r2SCAN gives SrCa3Au [Pm-3m] a local magnetic moment on Sr of -0.09 Bohr magnetons.

r2SCAN with spin–orbit coupling predicts that Ba6N3IBr2 [P-3m1] has a r2SCAN+SOC band gap of 1.27 eV.

r2SCAN gives Mn3Pd12Al [P4/mmm] a zz component of the Al electric-field-gradient tensor in its principal axis system of -0.27 ×10²¹ V/m², an EFG asymmetry (Al) of 0.00, an Al quadrupolar coupling magnitude of 0.945 MHz and a highest NQR transition frequency for Al of 0.284 MHz.

r2SCAN predicts that Ti<sub>2</sub>O(PO<sub>4</sub>)<sub>2</sub> [C2/m] has a Bader volume averaged over Ti sites of 6.9 Å³, a Bader volume averaged over P sites of 2.7 Å³ and a Bader volume averaged over O sites of 14.4 Å³.

r2SCAN predicts that Ga2Al3 [R-3m] has a ħω_p of 11.66 eV, an rms band velocity at the Fermi level of 15.0 ×10⁵ m/s, an electrical resistivity times electron MFP of 5.72 ×10⁻¹⁶ Ω m², a minimum plasma frequency of 11.50 eV, a maximum Drude plasma frequency of 11.97 eV and a ρ × λ (best axis) of 5.61 ×10⁻¹⁶ Ω m².

r2SCAN predicts that Sr<sub>2</sub>Pt<sub>4</sub>ZnGe<sub>3</sub> [P-4m2] has a Re(ε) at 633 nm of -7.2 and an absorptive part ε<sub>2</sub> of the complex permittivity for 633 nm light of 12.

r2SCAN+U+rVV10 predicts that RbCaMn<sub>2</sub>I<sub>8</sub> [P-3] has a local magnetic moment on Mn of 4.43 Bohr magnetons.

r2SCAN gives MgAu<sub>4</sub>Al [C2/m] a volume-normalized absorption cross section of a small nanosphere in water (400–700 nm) of 21 μm²/μm³ and a volume-normalized absorption cross section of a small nanosphere in water (700–1350 nm) of 2.6 μm²/μm³.

r2SCAN+rVV10 predicts that Cs<sub>2</sub>Y<sub>2</sub>Bi<sub>2</sub>S [I4/mmm] has an occupied Bi 6p band centre relative to E<sub>F</sub> of -1.40 eV, a 3p-projected electron count per S site in the occupied bands of 4.7 and an occupied S 3p band centre relative to E<sub>F</sub> of -4.42 eV.

r2SCAN+rVV10 gives Pb<sub>2</sub>NpS<sub>4</sub> [Pbam] a Np-site μ<sub>spin</sub> magnitude (incl. SOC) of 2.78 Bohr magnetons and a total spin magnetic moment with spin-orbit coupling of 2.87 μB per formula unit.

r2SCAN+rVV10 shifted to the HSE06 gap gives RbBiPo<sub>2</sub> [R-3m] a calculated absorption onset energy minus bandgap of 0.16 eV, an energy at which direct absorption first reaches 10 per micrometre of 1.51 eV, an optical absorption coefficient for vertical transitions at a wavelength of 589 nm of 32 per μm and a photovoltaic efficiency limit of a 0.5 μm film from direct optical transitions of 25.0 %.

r2SCAN predicts that Mg<sub>6</sub>In<sub>2</sub>Ga [P-62m] has a L* value of 91, an a* coordinate in CIELAB color space of -1, a colour coordinate b* of -1 and a metric chroma C*<sub>ab</sub> of 2.

r2SCAN gives Pd3Cu2Zn [P4/mmm] a Zn quadrupolar coupling magnitude of 1.56 MHz and a highest NQR transition frequency for Zn of 0.467 MHz.

r2SCAN gives SrCu<sub>6</sub>Al<sub>6</sub> [Immm] an unscreened intraband plasma energy of 5.06 eV, a lowest of the three principal unscreened plasma energies of 4.57 eV, a lowest bulk plasmon energy of 14.41 eV, a −ε′/ε″ (633 nm) of 0.18, an α<sub>s</sub> (opaque sample) of 34 % and a VLT (10 nm film) of 21 %.

r2SCAN gives CuSnSbO6 [P42nm] a Bader volume averaged over Cu sites of 7.7 Å³, a Bader volume averaged over Sn sites of 9.7 Å³, a Bader volume averaged over Sb sites of 9.0 Å³ and a Bader volume averaged over O sites of 12.3 Å³.

r2SCAN predicts that Mn<sub>2</sub>N [P-31m] has a B<sub>0</sub> of 107 GPa.

r2SCAN+U gives BaV<sub>13</sub>O<sub>18</sub> [P1] a bandgap pressure coefficient α<sub>P</sub> of 2.1 meV/GPa, a calculated ∂E<sub>g</sub>/∂(ln V) of -0.33 eV, a calculated dE_g^dir/d ln V of -0.35 eV, a log-log slope of magnetic moment versus volume of 0.36 and a bulk modulus −V(∂P/∂V) of 155 GPa.

r2SCAN+rVV10 gives K3YbAt6 [C2] a formation energy per atom of -1.31 eV/atom.

r2SCAN+rVV10 gives BaZrZnAs<sub>3</sub> [P2<sub>1</sub>/m] a zz component of the Ba electric-field-gradient tensor in its principal axis system of 2.84 ×10²¹ V/m², an EFG asymmetry (Ba) of 0.88, a Ba quadrupolar coupling magnitude of 16.2 MHz, a highest NQR transition frequency for Ba of 9.08 MHz, a zz component of the Zr electric-field-gradient tensor in its principal axis system of -3.79 ×10²¹ V/m² and an EFG asymmetry (Zr) of 0.45.

r2SCAN shifted to the HSE06 gap predicts that Gd5Tc2O12 [C2/m] has a refractive index at 589 nm in a direction 5° from the b axis of 2.00, a principal refractive index at 589 nm (axis inclined 12° to c) of 2.19 and a n (λ = 589 nm, E at 28° to a) of 2.38.

r2SCAN predicts that Ba<sub>6</sub>PuO<sub>8</sub> [Fm-3m] has a Pu-site μ<sub>spin</sub> magnitude (incl. SOC) of 3.38 Bohr magnetons.

r2SCAN gives WCoB [P2<sub>1</sub>/m] an unscreened intraband plasma energy of 2.31 eV, a lowest of the three principal unscreened plasma energies of 1.66 eV, an α<sub>s</sub> (opaque sample) of 41 %, a VLT (10 nm film) of 14 %, a hyperbolic bandwidth of 0.00 eV and an average interband dielectric loss factor ε″ over the 800–2500 nm band of 40.

r2SCAN predicts that Y<sub>20</sub>Si<sub>12</sub>C [P2/m] has a 4d-projected electron count per Y site in the occupied bands of 2.0, an occupied Y 4d band centre relative to E<sub>F</sub> of -2.01 eV, a 3p-projected electron count per Si site in the occupied bands of 3.2, an occupied Si 3p band centre relative to E<sub>F</sub> of -2.05 eV, a 2p-projected electron count per C site in the occupied bands of 3.3 and an occupied C 2p band centre relative to E<sub>F</sub> of -1.98 eV.

HSE06 gives CuAuAl2Te4 [Pmn21] a calculated VBM–CBM gap of 1.45 eV.